Formula, Space group, Case, Theory, Result
Ta-Ir-Ni compound Ta3IrNi2, "P4/mmm, no. 123", -, PBEsol, density of states within about 0.4 eV of the Fermi level 0.898 states/eV per atom; highest zone-centre vibration of the computed cell 215.8 cm⁻¹
Zr2PdCu, P4/mmm, -, HSE06, volume 18 Å³ per atom
B4N2PAs, "P3m1, no. 156", -, LDA, volume 9 Å³ per atom
BaTeBr, "Immm, no. 71", -, PBEsol, formation energy -1.8 eV per atom
InGa3Ge4O14, "R-3m, no. 166", -, HSE06, formation energy -1.6 eV per atom
HfTi3C2N2, "I4/mmm, no. 139", -, r²SCAN, density of states within about 0.2 eV of the Fermi level 0.312 states/eV per atom
ordered Zn0.25Cd0.75Sb2, "P1, no. 1", -, r²SCAN, formation energy -0.1 eV per atom
W-Mo-Rh-Cu compound WMoRhCu, "Pmmm, no. 47", in the unit cell of WMoRhPt, PBEsol, lowest optical phonon at the zone centre (negative if imaginary) 114.6 cm⁻¹; electron-phonon coupling constant λ 1.719; electrons' mean free path at 300 K 2.261 nm